Formula; Symmetry; System; Method; Remark; Result
restructured form of amorphous Al2O3 with F; -; one impact of a neutral 15 eV Ar atom, normal incidence, aimed 0.1 Å from the highest atom (F), path passing 0.07 Å from F 1.3 Å above the top and 0.98 Å from Al at the top, slab at 0 K; RPBE on r2SCAN geometries; "not checked against measurements; one trajectory, not a mean; a learned potential made the glass"; reaction energy for initial slab + free projectile → relaxed slab + outgoing species at rest 1.25 eV
amorphous In-Ga-Zn oxide (In:Ga:Zn = 2:1:1); -; "O atom (bonded to 2 In and 2 Zn; 2.68 Å from the defect) at an O vacancy (charge 0; the missing O was bonded to 2 In, 1 Ga and 1 Zn; nearest metals Ga at 2.2 Å, Zn at 2.2 Å, In at 2.3 Å, In at 2.6 Å and In at 3.0 Å)"; r2SCAN; "not checked against measurements; a learned potential made the glass; includes a lasting rearrangement of the glass; with the core hole its sign may differ"; "O 1s binding energy shift in the initial-state approximation, relative to the O mean in the pristine film 0.23 eV; initial-state O 1s core-level shift (CLS) from the same atom's binding energy in the pristine structure 0.37 eV"
3-atom Mg cluster adsorbed on Si(111) whose top Si atoms each carry one CH3; -; adsorbed without reacting with the surface; PBEsol; the same calculation in r2SCAN+rVV10 missed its lab check; heaped or upright minus flat-lying energy difference 0.10 eV
surface reaction SiHCl3* → SiHCl2* + Cl* on the (110) face of CsCl-type RuSi with mixed Ru–Si termination and 16.5 preadsorbed Ru per nm²; -; surface cell area 0.97 nm²; harmonic transition-state theory on optB88-vdW//rev-vdW-DF2; "the same calculation in rev-vdW-DF2 missed its lab check on clean surfaces' barriers; the surface itself rearranges; the program warned about an electronic state; an adsorbed state may be short-lived; the saddle is mainly another motion than the bond's breaking; further bonds break past the saddle"; base-10 logarithm of the per-site reverse rate constant in s⁻¹ at 300 °C and unit coverages -9.7
pristine m-ZrO2(001); -; ordered monolayer of the thiol C6H6S (R-SH → RS* + H*, R = phenyl, H* on a surface anion), molecules packed at 2.48 per nm², 2 to a cell; r2SCAN+rVV10 on rev-vdW-DF2 geometries; "not checked against measurements; the surface may rebuild to a lower form"; grafting energy per molecule from the vapour onto the ungrafted surface (favourable when negative) -2.03 eV
uncovered (111) face of gold; -; "C atom (in C3H9Si; bonded to 3 H and Si; one of 3 alike) of the adsorbed product of the step SiMe3(NMe2) → SiMe3* + NMe2*, areal coverage of 0.86 per square nanometer"; r2SCAN+rVV10; "the real surface's full reconstruction is left out; the product may have lower forms"; "length of the shortest carbon–hydrogen bond 1.09 Å; d_max(C–H) 1.10 Å; d_C-Si 1.87 Å; Δz above the uppermost heavy atom of the adsorbate-free surface 3.3 Å"
(Mg, Ge)-codoped w-GaN with Mg on 12.5% and Ge on 12.5% of cation sites; -; σ = 0, Ga36Mg6Ge6N48 SQS (one configuration), homogeneous P reversal, wurtzite → h-BN-like → inverted wurtzite; PBEsol; "the same calculation in r2SCAN+rVV10 missed its lab check; real films switch at far lower fields"; "intrinsic coercive field from max. dE/dP along the path, forward switching 38.3 MV/cm; Ec,int from the path's maximum slope, backward direction 38.1 MV/cm"
uncovered (0001) face of ruthenium; -; N atom (bonded to C and Mo, and to 2 Ru of the surface) of intact adsorbed Mo(NtBu)2(NMe2)2, areal coverage of 0.63 per square nanometer; r2SCAN ΔSCF on r2SCAN+rVV10 geometries; "its lab check passed, but had no case like this; partly dissociated, with a bond stretched by over 18%"; N 1s binding energy (referenced to the Fermi level, calibrated to one measured line) 397.05 eV
low quartz (silicon(IV) oxide); -; H_i-C_Si complex, M_tot = 0 μ_B at q = +1, M_tot = 1 μ_B at q = 0, metastable state at q = 0; r2SCAN; "one charge is never the lowest (negative U); this method missed its lab check"; "charge-state transition level (+/0) referenced to the VBM 4.23 eV; charge-state transition level (+/0) under the CBM 2.37 eV"
surface reaction CH3CH(CH3)OH* → CH3C(CH3)OH* + H* over Rh(111) in the presence of 1.9 adsorbed acac groups per nm²; -; 1.57 nm² cell, acac: acetylacetonate; harmonic transition-state theory on RPBE//rev-vdW-DF2; "the barrier may be too high, as the path starts above the reactants' lowest state; may be too fast, as any rise to the separated fragments isn't counted; the reactant is unbound in this method, so this means little"; "log10 of the forward rate constant in s⁻¹ at 200 °C -0.3; log10 of the forward rate constant in s⁻¹ at 300 °C 2.0; log10 of the forward rate constant in s⁻¹ at 400 °C 3.6"
activated complex for fluorine diffusion into the (210) face of TiSi terminated by silicon and titanium; -; axes b < c < a, the most weakly bound atom of an adsorbed layer of 5.1 F atoms/nm² (5 per cell), with the others left on the surface, between its most stable site up to 2.15 Å deep and that 2.15 to 4.3 Å deep; rev-vdW-DF2; -; "wavenumber ν̃ of the lower of two localised F modes across the path in a static lattice 259 cm^-1; higher frequency of the two F modes orthogonal to the reaction coordinate in a rigid host 417 cm^-1"
Al2Sc; Fd-3m; free-standing 0.62 nm diameter [110] nanowire, 9 atoms per unit cell, composition Al6Sc3; PBEsol on rescaled r2SCAN geometries; functionals differ widely on its moments; "highest atom-resolved magnetic moment 0.05 μ_B; minimum local magnetic moment (negative if antiparallel to the largest) 0.00 μ_B; summed site magnetic moments Σm_i per 9-atom cell 0.09 μ_B"
(110) surface of NiF2; -; reaction Ni* + 2 F* + SiI4(g) → Ni vacancy + NiFI(g) + SiFI3(g) at a top Ni atom (originally bonded to 5 F), 1.20 nm² surface cell; ωB97M-V//r2SCAN+rVV10; r2SCAN+rVV10 missed its lab check on which materials etch; net reaction energy per atom removed 4.35 eV
a bilayer of HfSSe (S-Hf-Se from the bottom) on SnS2 midway between AbC AcB and AbC BaC stacking; -; sites lettered from the bottom, anions in capitals, strained to a common lattice; LDA; not checked against measurements; "E − E(AbC AcB) 4.38 meV per unit cell; interlayer distance between facing atomic planes 2.968 Å; electrostatic potential difference (vacuum above minus vacuum below) -31.3 mV"
clean Al(111) single-crystal surface; -; ordered monolayer of the phosphonic acid C6H7O3P (R-PO(OH)2 → RPO3H* + ½ H2, R = phenyl), molecules packed at 3.63 per nm², 1 to a cell; optB88-vdW on rev-vdW-DF2 geometries; "this kind of calculation missed its lab check; such changes were mostly too negative; noisy by about 0.05 eV; a thicker slab binds a little more weakly"; work-function modification Δϕ due to the coating -1.73 eV
aqueous conversion of [Ce(C2H6O7P2)(OH)(H2O)5]⁺ (dodecahedral, singlet, ligand bound by 2 phosphoryl O, protonated at alcohol O and phosphoryl O ×2) to [Ce(C2H6O7P2)(OH)(H2O)4]⁺ (capped trigonal prismatic, singlet, ligand bound by 2 phosphoryl O, protonated at alcohol O and phosphoryl O ×2); -; "balanced by liquid water; ligand, in any protonation state: 1-hydroxyethane-1,1-diphosphonate"; PBE0-D3(BJ)/SMD//B3LYP-D4 with no outer waters; not checked against measurements; ΔG⦵ at 25 °C 4.3 kJ mol⁻¹